First-principles data

## α-cristobalite SiO2(101) with 4.9 single silanols per nm², band of the antisymmetric deformation of CH3 bonded to Al (4 modes per cell) at the reacting site after the step O-SiMe3* + AlMe3 → O-AlMe2* + SiMe4 (earlier: SiMe3(NMe2) binds at O-H and loses NMe2 as HNMe2), 1.6 nm² cell
r2SCAN+rVV10 results
remark: such values missed their lab check in r2SCAN+rVV10; the product may have lower forms
harmonic freq. (intensity-weighted avg.): 1462 cm⁻¹
harmonic wavenumber with deuterium substituted for hydrogen: 1056 cm⁻¹